## orthorhombic ZnBeS2 (Pna2_1), P at the S position (PS)
r2SCAN+rVV10, against HSE06's band edges results
dopant's acceptor transition level relative to the VBM: 1.21 eV
deepest defect transition level, from the nearer of the VBM and CBM: 1.21 eV